Calculated properties

DFT-HSE06 run on CsRb2Au3As2 [R-3m] finished: mean atomic volume = 31.9 Å3/atom
MS-PBEl run on Ru2BC [P-6m2], 4 + 4 superlattice finished: mean atomic volume = 9.9 Å3/atom